Simulation summary

Calculations on a two-dimensional structure of SnGeHf2O6 (+0.5% equibiaxial in-plane strain) with r2SCAN meta-GGA (remark: doubtful) yield an electron affinity of 2.64 eV.
Calculations on a two-dimensional structure of GaS (constrained to the GaSe lattice) with DFT (PBE) yield an electron affinity of 4.74 eV.
Calculations on a two-dimensional structure of Sb2SeTe2 (εxx = +1.5%, other strain components zero, x ∥ shortest lattice vector) with r2SCAN meta-GGA (remark: doubtful) yield an electron affinity of 4.26 eV.
Calculations on a two-dimensional structure of WMoO6 (+1.5% equibiaxial in-plane strain) with HSE06@PBE (remark: doubtful) yield an electron affinity of 6.65 eV.
With DFT (PBEsol), we obtain for a two-dimensional structure of BiTeI (+1% equibiaxial in-plane strain) (remark: doubtful) an electron affinity of 4.50 eV.
With DFT (PBEsol), we obtain for a two-dimensional structure of MgY2H8 an electron affinity of 4.04 eV.
Calculations on a two-dimensional structure of LiBr (+3.2% equibiaxial in-plane strain) with HSE06@PBE yield an electron affinity of 1.75 eV.
Calculations on a sheet of CrSiTe3 (+2% biaxial strain in its plane) with DFT (PBE) yield an electron affinity of 4.46 eV.
Calculations on a two-dimensional structure of MoTe2 with DFT (PBEsol) yield an electron affinity of 3.84 eV.
With HSE06 hybrid DFT, we obtain for a two-dimensional structure of HfSeTe (+6% equibiaxial in-plane strain) (remark: doubtful) an electron affinity of 4.37 eV.
With HSE06 hybrid DFT, we obtain for a two-dimensional structure of MoSSe (remark: doubtful) an electron affinity of 3.45 eV.
With LAK, we obtain for a sheet of BiSbS3 (remark: doubtful) an electron affinity of 4.96 eV.
With DFT (PBEsol), we obtain for a two-dimensional structure of GeBi2Te4 (-1% uniaxial strain along the shortest lattice vector) an electron affinity of 4.17 eV.
Calculations on a two-dimensional structure of CdCl2 (+3% in-plane uniaxial strain perpendicular to the shortest lattice vector) with DFT (PBE) yield an electron affinity of 4.22 eV.
Calculations on a sheet of BiSbTe3 with rev-vdW-DF2 yield an electron affinity of 4.54 eV.
With HSE06 hybrid DFT, we obtain for a two-dimensional structure of CuF2 an electron affinity of 4.97 eV.
With PBE0@PBE, we obtain for a sheet of Bi4TeSe5 (remark: doubtful) an electron affinity of 4.58 eV.
With DFT (PBE), we obtain for a two-dimensional structure of ScBiSb2Te6 (+0.5% equibiaxial in-plane strain) (remark: doubtful) an electron affinity of 3.98 eV.
Calculations on a two-dimensional structure of Ga2SeS with r2SCAN meta-GGA (remark: doubtful) yield an electron affinity of 3.69 eV.
Calculations on a sheet of InCl3 with r2SCANh yield an electron affinity of 3.94 eV.
Calculations on a sheet of GeSe with DFT (PBEsol) yield an electron affinity of 3.44 eV.
Calculations on a two-dimensional structure of SnGeBi4Te8 with DFT (PBE) yield an electron affinity of 4.34 eV.
Calculations on a two-dimensional structure of TlI with r2SCAN+rVV10 yield an electron affinity of 2.26 eV.
Calculations on a two-dimensional structure of GeO with DFT (PBEsol) yield an electron affinity of 2.70 eV.
With HSE06 hybrid DFT, we obtain for a two-dimensional structure of PbO an electron affinity of 1.74 eV.
Calculations on a two-dimensional structure of PtPdS4 (+1.5% equibiaxial in-plane strain) with DFT (PBE) yield an electron affinity of 5.19 eV.
Calculations on a two-dimensional structure of WMoS2Se2 (+0.75% equibiaxial in-plane strain) with revTPSS yield an electron affinity of 4.14 eV.
Calculations on a two-dimensional structure of CoCl2 (+2.4% equibiaxial in-plane strain) with HSE06 hybrid DFT yield an electron affinity of 4.06 eV.
Calculations on a two-dimensional structure of ZrTi2SnS8 (+2% equibiaxial in-plane strain) with MS2 yield an electron affinity of 5.77 eV.
With RPBE, we obtain for a two-dimensional structure of AuCl (constrained to the AuBr lattice) an electron affinity of 3.21 eV.
With DFT (PBE), we obtain for a sheet of SnPtS4 (-1% biaxial strain in its plane) an electron affinity of 4.84 eV.
Calculations on a two-dimensional structure of Sn2Pt2S4Te3Se with DFT (PBE) (remark: doubtful: the k-points may have missed a band edge, or a crossing of bands) yield an electron affinity of 4.60 eV.